DFT results

| Formula | Symmetry | Case | Theory | ²⁵Mg quadrupolar coupling constant C_Q [MHz] | Spin density integrated over the atom's Voronoi cell [electrons] |
|---|---|---|---|---|---|
| MgO | Fm-3m | N on O's site, charge 0, spin 1/2, about D3d symmetry, nucleus: Mg with 5 O at 2.07 to 2.12 Å and 1 N at 2.14 Å, 2.14 Å from the atom with the most spin, mean of 6 alike | r²SCAN on HSE06 geometries | -2.93 | 0.009 |